DFT results

Q: What does PET-OMat-S (machine-learned potential) give for GeSi3C4 (P3m1)?
A: The C$_{44}$ is 147.2 GPa.

Task: estimate the PET-MAD-S 1.6 (machine-learned potential) result for cubic TiSi (No. 221).
Answer: energy difference ΔE with respect to the Pnma phase 461.6 meV atom⁻¹

Task: estimate the DFT-PBEsol result for InAlPAs (Pmm2).
Answer: harmonic mean of the directional hole effective masses 0.177 m₀

Q: What does r2SCAN+D3(BJ) give for Mg2HfSiO6 (R3)?
A: The lowest zone-center optical phonon frequency (negative if imaginary) is 188.0 cm^-1.